r2SCAN meta-GGA gives Ag2ZnSnS4 (I-42m) a cell parameter a of 5.482 Å and a c-axis lattice parameter of 12.20 Å. As measured, Ag2ZnSnS4 (I-42m) has a = 5.786, c = 10.829 Å (pirquitasite, stannite type).
HSE06 hybrid DFT gives Cd3Hg2S4Se (I-4m2, No. 119) a cell parameter a of 4.211 Å, a c-axis lattice parameter of 29.71 Å, a volumetric mass density of 5.960 g/cm³, an average nearest-neighbor distance of 2.567 Å and a closest atom–atom distance of 2.554 Å.
DFT (PBEsol) predicts that CsMnAs (P4/nmm) (remark: doubtful: this method may have relaxed the cell to another structure than the given one) has a cell parameter a of 4.090 Å and a c-axis lattice parameter of 12.43 Å.
r2SCAN meta-GGA predicts that Be2HgZn3Te6 (Cm, No. 8) has a cell parameter a of 15.94 Å, a b-axis length of 4.238 Å and a c-axis lattice parameter of 10.15 Å.
DFT (PBEsol) gives silver substituting for copper in Co4Cu (P-6m2, No. 187) (doped with 12.5% silver) a cell parameter a of 2.472 Å, a c-axis lattice parameter of 20.23 Å, a mean dopant-site bond length (CN = 12) of 2.540 Å and a relative variation of the volume per atom of 1.363 %.
r2SCAN meta-GGA predicts that gold substituting for copper in Bi2CuO4 (I4/mmm, No. 139) (substitution level 1/5) has a cell parameter a of 3.948 Å, a c-axis lattice parameter of 12.99 Å, a mean dopant-site bond length (CN = 4) of 2.075 Å and a relative variation of the volume per atom of 5.473 %.
r2SCAN meta-GGA predicts that magnesium substituting for lithium in 2H-LiTaS2 (substitution level 1/8) has a cell parameter a of 3.345 Å, a c-axis lattice parameter of 12.99 Å, a mean dopant-site bond length (CN = 6) of 2.549 Å and a relative variation of the volume per atom of 0.525 %.
HSE06 hybrid DFT predicts that Cu2GaBS4 (C2, No. 5) has a cell parameter a of 7.338 Å, a b-axis length of 9.816 Å, a c-axis lattice parameter of 5.189 Å, a volumetric mass density of 4.221 g/cm³, an average nearest-neighbor distance of 2.078 Å and an average distance from B to its 4 nearest neighbors of 1.938 Å.
DFT (PBEsol) gives As substituting for Ni in B2 NiMn (Pm-3m) (1 in 16) a cell parameter a of 2.872 Å, a mean dopant-site bond length (CN = 8) of 2.509 Å and a relative variation of the volume per atom of 0.349 %.
DFT (PBEsol) gives Ge8SSe2Te5 (P1, No. 1) a cell parameter a of 4.164 Å, a b-axis length of 7.024 Å and a c-axis lattice parameter of 14.12 Å.
r2SCAN+rVV10 gives W2TiMoSe8 (Pmm2) a cell parameter a of 3.332 Å, a b-axis length of 12.98 Å and a c-axis lattice parameter of 5.817 Å.
r2SCAN meta-GGA predicts that arsenic substituting for selenium (site 4 of 6) in a sheet of PdZrWSe6 (substitution level 1/18) has a cell parameter a of 3.431 Å, a b-axis length of 19.02 Å, a geometric thickness (center to center of the outermost atoms) of 4.093 Å and a ΔA_atom/A_atom of -0.336 %.
r2SCAN meta-GGA gives sodium substituting for molybdenum in beta-Mn-type Mo3Al2C (substitution level 1/12) a cell parameter a of 6.885 Å, a mean dopant-site bond length (CN = 2) of 2.277 Å and a relative variation of the volume per atom of 1.407 %.
r2SCAN meta-GGA predicts that titanium substituting for scandium (site 1 of 3) in ordered Sc0.75Al0.25N (Pmmn, No. 59) (doped with 16.7% titanium) has a cell parameter a of 3.067 Å, a b-axis length of 4.418 Å, a c-axis lattice parameter of 12.33 Å, a mean dopant-site bond length (CN = 6) of 2.154 Å and a relative variation of the volume per atom of -2.636 %.
r2SCAN meta-GGA predicts that gallium substituting for scandium (site 2 of 2) in Sc6As5Te (C2/m, No. 12) (substitution level 1/18) has a cell parameter a of 6.811 Å, a b-axis length of 11.78 Å, a c-axis lattice parameter of 6.799 Å, a mean dopant-site bond length (CN = 6) of 2.799 Å and a relative variation of the volume per atom of 0.580 %.
r2SCAN meta-GGA predicts that Ge substituting for Al in Fe3Ni4Al (C2/m) (1 in 4) has a cell parameter a of 5.130 Å, a b-axis length of 5.130 Å, a c-axis lattice parameter of 7.391 Å, a mean dopant-site bond length (CN = 12) of 2.519 Å and a relative variation of the volume per atom of 0.119 %.